Simulation summary

| crystal | space group | method | heat of formation [eV atom⁻¹] |
|---|---|---|---|
| Ni₁₄NbSc | P4/mmm | r²SCAN | -0.13 |
| Sn₂NiSc | Cmcm | r²SCAN | -0.40 |
| Hg₂Co₂O₂(SO₄)₂·H₂O | Pbcm | r²SCAN+U | -1.29 |
| KCsSeS | P3m1 | r²SCAN+rVV10 | -1.12 |
| AuK₂Cs₃As₂ | R3̄m | r²SCAN+rVV10 | -0.57 |
| ReHoBa₂O₆ | Fm3̄m | r²SCAN | -2.95 |
| Zn₃AgLa | P6₃/mmc | r²SCAN | -0.25 |
| Pd₂NiCo | P1̄ | r²SCAN | 0.02 |